Formula  Space group  Case  Theory  Em (3D) [eV]
Zr₃Zn₃N  Fd3̄m, No. 227  zinc hopping between interstitial positions, path: the easiest that leads in all three directions  r²SCAN on a learned potential's paths  0.10
MoAl₅  P6₃22, No. 182  aluminum vacancy migration, path: the easiest that leads in all three directions  r²SCAN on a learned potential's paths  0.82
brookite TiO₂  -  oxygen vacancy migration, ion charge: -2, path: the easiest that leads in all three directions  r²SCAN on a learned potential's paths  1.58
Li4Ta3NbO12  R3  Li migration by the vacancy mechanism, charge: 1, path: the easiest that leads in all three directions  r²SCAN on a learned potential's paths  1.38
K2NiF4-type Sr₂VO₄  -  strontium vacancy migration, ion charge: 2, path: the easiest that leads in all three directions  r²SCAN+U on a learned potential's paths  3.37
PbSnTe₂  P4/mmm, No. 123  tellurium vacancy migration, ion charge: -2, path: the easiest that leads in all three directions  r²SCAN+rVV10 on a learned potential's paths  1.23
Na₁₄Mn₂O₉  P3̄, No. 147  sodium hopping between interstitial positions, ion charge: 1, path: the easiest that leads in all three directions  r²SCAN+U on a learned potential's paths  0.80
ScTe  P63/mmc  Sc migration by the vacancy mechanism, path: the easiest that leads in all three directions  r²SCAN on a learned potential's paths  2.00
V₂C  P3̄m1, No. 164  vanadium vacancy migration, path: the easiest that leads in all three directions  r²SCAN on a learned potential's paths  4.18
C54 TiGe2  Fddd  Ge migration by the vacancy mechanism, path: the easiest that leads in all three directions  r²SCAN on a learned potential's paths  0.47
Sc6SbS4  Cmcm  S migration by the vacancy mechanism, path: the easiest that leads in all three directions  r²SCAN on a learned potential's paths  3.30
ZnInGaO₄  R3m, No. 160  oxygen vacancy migration, ion charge: -2, path: the easiest that leads in all three directions  r²SCAN on a learned potential's paths  1.82
Ba2WO3F4  Cc  Ba migration by the interstitial mechanism, charge: 2, path: the easiest that leads in all three directions  r²SCAN on a learned potential's paths  1.23
Cr₂B₃  Cmcm, No. 63  boron vacancy migration, path: the easiest that leads in all three directions  r²SCAN on a learned potential's paths  4.53
Sr3La(CN2)2F5  Cm  Sr migration by the vacancy mechanism, charge: 2, path: the easiest that leads in all three directions  r²SCAN on a learned potential's paths  2.01
BiScS₃  R3c, No. 161  sulfur hopping between interstitial positions, path: the easiest that leads in all three directions  r²SCAN on a learned potential's paths  0.53
ZrTaCr  Imma, No. 74  chromium hopping between interstitial positions, path: the easiest that leads in all three directions  r²SCAN on a learned potential's paths  1.46
La₃YO₆  R3̄, No. 148  oxygen hopping between interstitial positions, ion charge: -2, path: the easiest that leads in all three directions  r²SCAN on a learned potential's paths  1.12
YPt₂B  P6₂22, No. 180  platinum vacancy migration, path: the easiest that leads in all three directions  r²SCAN on a learned potential's paths  2.94
Li2SnSe3  Cc  Li migration by the interstitial mechanism, charge: 1, path: the easiest that leads in all three directions  r²SCAN+rVV10 on a learned potential's paths  0.34
LaGe  Pnma, No. 62  germanium vacancy migration, path: the easiest that leads in all three directions  r²SCAN on a learned potential's paths  2.68
Tl₂Cr₂O₇  P1̄, No. 2  thallium vacancy migration, ion charge: 1, path: the easiest that leads in all three directions  r²SCAN on a learned potential's paths  0.82
Sr₂Pd₂Al  Fdd2, No. 43  palladium hopping between interstitial positions, path: the easiest that leads in all three directions  r²SCAN on a learned potential's paths  1.21
majindeite (Mg₂Mo₃O₈)  -  magnesium vacancy migration, ion charge: 2, path: the easiest that leads in all three directions  r²SCAN+U on a learned potential's paths  2.34
NiAs-type IrSn  P6₃/mmc, No. 194  iridium hopping between interstitial positions, path: the easiest that leads in all three directions  r²SCAN on a learned potential's paths  2.47
Bi₂O₂Te  I4/mmm, No. 139  bismuth vacancy migration, ion charge: 3, path: the easiest that leads in all three directions  r²SCAN on a learned potential's paths  2.48
MnSn₂S₄  Imma, No. 74  sulfur vacancy migration, path: the easiest that leads in all three directions  r²SCAN on a learned potential's paths  0.45
LiBr·H2O  Cmcm  Li migration by the interstitial mechanism, charge: 1, path: the easiest that leads in all three directions  r²SCAN on a learned potential's paths  0.28
Li2TaNbO6  R3  Li migration by the vacancy mechanism, charge: 1, path: the easiest that leads in all three directions  r²SCAN on a learned potential's paths  1.32
ScAl3  P63/mmc  Al migration by the interstitial mechanism, path: the easiest that leads in all three directions  r²SCAN on a learned potential's paths  1.47
CrB-type YGe  -  germanium vacancy migration, path: the easiest that leads in all three directions  r²SCAN on a learned potential's paths  3.48
witherite (BaCO₃)  Pnma, No. 62  barium hopping between interstitial positions, ion charge: 2, path: the easiest that leads in all three directions  r²SCAN on a learned potential's paths  1.04